Simulation summary

| compound | theory | remark | activation energy including any defect formation (along [1-30]) [eV] | activation energy in the easiest direction minus the bulk's [eV] | activation energy in the easiest direction minus the bulk's, plus the segregation energy [eV] |
|---|---|---|---|---|---|
| Ni migration along the Σ5 (310)[001] symmetric tilt grain boundary in fcc Rh | RPBE | the same calculation in r2SCAN missed its lab check; may depend on the cell's width | 1.36 | -1.89 | -2.05 |